Simulation summary

crystal  symmetry  case  method  result
BaAu2Sb2  P21/m, #11  -  r²SCAN  electronic DOS in a window of about ±0.2 eV centered on the Fermi energy 0.344 states/eV per atom
CuSnTe2  R-3m, #166  -  DFT-LDA  electronic DOS in a window of about ±0.2 eV centered on the Fermi energy 0.395 states/eV per atom; mean Fermi speed 7.597 10⁵ m/s
SnGe2C  R3m, #160  (0001) in-plane biaxial strain of -1%  r²SCAN  electronic DOS in a window of about ±0.2 eV centered on the Fermi energy 0.044 states/eV per atom; strain energy 2.785 meV atom⁻¹; average in-plane stress (σ_xx + σ_yy)/2 (tensile > 0) -2.361 GPa
Mo2SeTe3  Pm, #6  uniaxial [100] strain of +1.5%  r²SCAN+D3(BJ)  electronic DOS in a window of about ±0.2 eV centered on the Fermi energy 0.290 states/eV per atom; strain energy 2.196 meV atom⁻¹; axial stress under uniaxial loading (tensile positive) 1.715 GPa